Calculated properties

Calculations on wurtzite GaAs (space group P6₃mc) with r2SCAN meta-GGA yield a band edge's slope at 300 K (conduction edge at a fixed lattice) of -0.12 meV/K, a band edge's zero point shift (conduction edge at a fixed lattice) of -13 meV and a band edge's shift at 300 K (conduction edge at a fixed lattice) of -40 meV.